When cubic Si (110) with a trigonal SrMg2Sb2 (10-11) overlayer is calculated with r2SCAN+rVV10, the work of separation is 0.984 J m-2, the shortest interatomic distance across the interface is 2.55 Å and the dipole potential step across the interface is -1.60 eV.

When the Si (110)–PdSi interface is calculated with r2SCAN with HSE06 band edges, the electron barrier height is 0.639 eV and the hole barrier height is 0.480 eV.

When tetragonal Y-Mg-In compound YMgIn2 [I-42m, no. 121] is calculated with DFT-r2SCAN, the calculated VBM–CBM gap is 0.00 eV.

We ran r2SCAN+rVV10 with HSE06 band edges on Ir (001) on top of SnO2-terminated BaSnO3 (001) (cubic perovskite structure) and found that its electron barrier height is 0.740 eV.

When P21/c Bi2O3(010) on I4/mmm Ba2ZrO4(110) is calculated with r2SCAN+rVV10 with HSE06 band edges, the valence band discontinuity ΔE_v (positive if higher in Bi2O3) is -0.388 eV and the conduction band discontinuity ΔE_c (positive if higher in Bi2O3) is -1.94 eV.

When perovskite CaSnO3 (010) with a tetragonal SrO2 (001) overlayer is calculated with r2SCAN+rVV10 with HSE06 band edges, the valence band discontinuity ΔE_v (positive if higher in SrO2) is 0.836 eV and the conduction band discontinuity ΔE_c (positive if higher in SrO2) is 1.33 eV.

When the BeTe (001)–NbB2 interface is calculated with DFT-r2SCAN, the interface energy is 1.39 J m-2.

When Cu (111) on top of TiO2 (100) (rutile structure) is calculated with r2SCAN+rVV10 (remark: this method failed a lab check: a work of adhesion's change between two substrates), the contact angle is 129 °.

When CaFI on WS2 is calculated with HSE06 with r2SCAN's spin-orbit shift, the calculated band gap of WS2 is 2.04 eV and the calculated band gap of CaFI is 5.25 eV.

We ran r2SCAN+rVV10 with HSE06 band edges on Cmc21 WP2(021) on Pbca PdS2(001) (remark: this method failed a lab check: a barrier's change between two metals on one substrate) and found that its electron barrier height is 0.456 eV and its hole barrier height is 0.449 eV.

When P63/mmc Ti2GaC(10-10) on Fm-3m Cu(110), fit 4 is calculated with r2SCAN+rVV10, the work of separation is 2.09 J m-2, the shortest interatomic distance across the interface is 2.24 Å and the CPD is -0.497 eV.

When rhombohedral Bi2Se3 (0001) with a C15 MgCu2 (100) overlayer, coincidence cell 2 is calculated with r2SCAN+rVV10, the shortest interatomic distance across the interface is 2.41 Å and the dipole potential step across the interface is -1.48 eV.

We ran DFT-r2SCAN on hexagonal yttrium zinc germanide YZnGe(0001) [P63/mmc, no. 194] and found that its γ_surf is 1.52 J m-2.

We ran r2SCAN+rVV10 on rhombohedral InSe (0001) with a trigonal PtSe2 (0001) overlayer and found that its shortest interatomic distance across the interface is 3.56 Å and its dipole potential step across the interface is 0.0124 eV.

When fcc Cu (100) with an orthorhombic Pt2Ge3 (100) overlayer is calculated with r2SCAN+rVV10, the work of separation is 2.53 J m-2, the shortest interatomic distance across the interface is 2.41 Å and the CPD is -0.00596 eV.

When P63/mmc LaSeF(10-10) on P4/nmm SnO(001) is calculated with r2SCAN+rVV10, the work of separation is 0.276 J m-2, the shortest interatomic distance across the interface is 3.08 Å and the dipole potential step across the interface is 0.0916 eV.

We ran r2SCAN+rVV10 with HSE06 band edges on hexagonal Nb2GaC (0001) deposited on HfO2 (010) [Pbca] (remark: this method failed a lab check: a barrier's change between two metals on one substrate) and found that its electron barrier height is 0.907 eV and its hole barrier height is 5.10 eV.

We ran r2SCAN+rVV10 with HSE06 band edges on CF on BiOI (remark: this method failed a lab check: barrier for holes) and found that its valence band discontinuity ΔE_v (positive if higher in BiOI) is 2.28 eV.

We ran r2SCAN+rVV10 on monoclinic Bi2Se3O10 (110) with a hexagonal Ru (10-11) overlayer (remark: this method failed a lab check: work of separation) and found that its work of separation is 1.09 J m-2.

We ran r2SCAN+rVV10 on Ru (0001) on top of YF3 (111) (β-YF3 structure) and found that its equilibrium interfacial distance d_0 is 2.05 Å.

When a Ti3Tc gate on a-ZrO2 is calculated with DFT-r2SCAN (remark: a learned potential made the glass), the vacuum work function of the electrode cleaved from the insulator is 3.64 eV and the unrelaxed work of separation is 4.21 J m-2.

We ran r2SCAN+rVV10 on α-Cr2O3 (0001) with a fcc Pd (111) overlayer and found that its shortest interatomic distance across the interface is 2.43 Å and its dipole potential step across the interface is 1.21 eV.

When Zn4Se3S [R3m] is calculated with DFT-r2SCAN, the modulus of elasticity in shear is 31 GPa and the Young's modulus (Y) is 81 GPa.

We ran r2SCAN+rVV10 with HSE06 band edges on InOCl on WS2 and found that its conduction band discontinuity ΔE_c (positive if higher in InOCl) is -0.631 eV.